Simulation summary

1. layered hexagonal (held flat) Zn0.67Mg0.33O with Li on 4.17% of the cation sites and compensating vacancies on 2.08% of the O sites, stress-free, one quasi-random Zn30Mg16Li2O47 cell: r²SCAN+rVV10 (remark: not checked against measurements) total energy difference with respect to the wurtzite phase 24.2 meV per formula unit
2. hydroxylated wurtzite ZnO(0001), with 5.6 bridging OH per nm², surface Zn atom (bonded to 4 O; 1.3 Å below the adsorbate-free surface's top heavy atom; one of 2 alike) beside intact adsorbed Cl2, coverage 0.92 per nm²: PBEsol ΔSCF on r²SCAN+rVV10 geometries (remark: its lab check passed, but had no case like this; the slab has an unscreened polarization field; partly dissociated, with a bond stretched by over 18%; the slab's own field lowers the top's lines by roughly 0.2 eV against the substrate's; at best metastable, as a reacted form is lower; a bond of the surface opens) Zn 2p3/2 core-level shift with respect to the substrate line 0.50 eV
3. aqueous Si-O bond rupture in the Si(NH₂)₂(OH)-OSiH₃ cluster model of Si oxynitride with H₂F₃⁻ as the etching species, 3 additional explicit water molecules, 1 M etchant, associative mechanism: ωB97M-V/SMD//B3LYP-D4 (remark: this method missed its lab check) Gibbs free energy of the third intermediate (adduct) relative to the separated reactants at 25 °C -95.7 kJ mol⁻¹, fourth transition-state free energy with respect to infinitely separated reactants (silicon–oxygen bond cleavage, 25 °C) 0.7 kJ mol⁻¹, ΔG of the product complex vs. separated reactants (25 °C) -75.6 kJ mol⁻¹
4. amorphous oxide with a metal composition of In:Ga:Zn = 3:2:1, O atom (bonded to 2 In and 1 Ga; 3.61 Å from the defect) at interstitial H (charge -1; as H on metal; nearest metals Zn at 1.8 Å, In at 1.8 Å, In at 2.7 Å, Zn at 3.3 Å and Zn at 3.3 Å): r²SCAN (remark: not checked against measurements; a learned potential made the glass; usually not the lowest form at this charge; without the cell's charged background, about 0.2 eV higher per unit of positive charge; with the core hole its sign may differ) initial-state oxygen 1s core-electron binding energy minus its mean value in the film without defects -0.85 eV, initial-state O 1s core-level binding energy shift relative to the same atom in the defect-free structure -0.47 eV
5. (Ba, Nb):ZrO₂, antipolar orthorhombic Pbca, Ba/(all cations) = 6.25%, Nb/(all cations) = 12.5%, cell and ions relaxed to zero stress, single Zr₂₆Nb₄Ba₂O₆₄ SQS cell: HSE06 on r²SCAN+rVV10 geometries (remark: not checked against measurements) energy difference from the polar Pca2_1 phase, E − E(Pca2_1) -10.1 meV per formula unit
6. rhenium segregated at the Mo(110)∥N-terminated wz-AlN(000-1) coincidence interface, Γ = 1/0.84 atoms/nm², 6:5 interface supercell, twisted by 19.5°, AlN lattice strained 1.4% and -0.6%: r²SCAN (remark: not checked against measurements; an idealized interface, with no sites tried inside the AlN) impurity segregation energy from substitutional solution in bulk molybdenum, energetically most favourable site (negative if bound) -0.07 eV
7. Mn5/MoS₂ monolayer, freestanding, with 1 in 16 top S atoms vacant, energetically best arrangement flat on the substrate: r²SCAN+rVV10 (remark: the flat form isn't level) closest Mn···Mn contact within the cluster 2.49 Å, shortest distance to a surface S atom 2.35 Å, Σq_Bader over the cluster atoms 2.40 e, net spin magnetization of the cluster by Hirshfeld partitioning 4.2 μB, energy to detach the cluster from the support with its shape held frozen (positive if bound) 7.15 eV
8. a-Si₃N₄ with 4.3 NH₂/nm² and 4.3 NH/nm², etch step (*N)3SiF + HCl(g) → (*N)2SiClF + *NH (HCl breaking the Si-N back bond), Si site with initial bond lengths Si-F 1.61 Å and Si-N 1.74, 1.74, 1.75 Å, breaking the 1.74 Å bond, 1.16 nm² cell: HSE06-D3(BJ)//r²SCAN+rVV10 (remark: not checked against measurements; a proton is already shared or passed in the adsorbed state; one patch of a glass that a learned potential made; one site of one small amorphous model; the surface is metastable, as it has a lower form) reactant adsorption energy (negative if bound) -1.12 eV
9. α-Al₂O₃ [R-3c], Coᵢ, charge +2, spin 3/2, about Ci symmetry, nucleus: Al with 6 O at 1.83 to 2.03 Å, 3.7 Å from the atom with the most spin, mean of 2 alike: r²SCAN on HSE06 geometries aluminum-27 nuclear quadrupole coupling eQV_zz/h 2.56 MHz, site spin magnetisation (Voronoi-cell integration) 0.002 electrons
10. amorphous oxide with a metal composition of In:Ga:Zn = 2:1:3, Zn atom (bonded to 4 O at 1.90 to 2.01 Å), defect-free, melt-quenched sample 4: r²SCAN (remark: such values missed their lab check; a learned potential made the glass) nuclear quadrupole coupling constant C_Q of ⁶⁷Zn 20.0 MHz, asymmetry parameter η of the electric field gradient tensor 0.71
11. the aqueous cleavage of the Si-N bond of Si(OH)2F-NHSiH3 (a cluster model of silicon nitride) by water (helped by NH3), 3 further explicit waters, etchant at 1 mol/L, an alternative to the lowest path found, associative path: ωB97M-V/SMD//B3LYP-D4 (remark: this method missed its lab check; a structure keeps a stray imaginary mode; ωB97M-V's Si-N barriers are far below those from measured etch rates) free energy of activation ΔG_act (25 °C, max. rise from reactants or any prior minimum) 36.7 kJ mol⁻¹
12. a-HfO₂ (6.7 OH/nm²), C atom (bonded to 3 H and Al; one of 2 alike) of intact adsorbed AlHMe2, adsorbed at a surface density of 0.84 × 10¹⁴ per cm²: r²SCAN+rVV10 (remark: one small patch, and a learned potential made the glass) shortest C-H bond distance 1.09 Å, largest bonded C–H distance 1.10 Å, C–Al bond length 1.97 Å, height relative to the topmost heavy atom of the surface before adsorption 0.3 Å